Calculated properties

ordered Ga0.75Al0.25P [P-43m], Ti atom occupying an Al lattice site (Ti_Al), ordered alloy | r²SCAN (remark: the spin is unsure) | number of unpaired spins in charge state +1: 0.0 | number of unpaired spins in charge state 0: 1 | number of unpaired spins in charge state -1: 2 | m_loc(Ti), q = 0, PAW-sphere projection: 0.81 Bohr magnetons | m_loc(Ti), q = -1, PAW-sphere projection: 1.35 Bohr magnetons